{"compound": "Ag impurity at the bcc-Mo Σ11(332)[1-10] STGB", "system": "one solute atom per 0.93 nm²", "method": "r2SCAN", "remark": "not checked against measurements", "solute energy at the most stable free-surface site on either side of the fracture, relative to substitutional solution in bulk Mo (negative = segregates) [eV]": -2.29}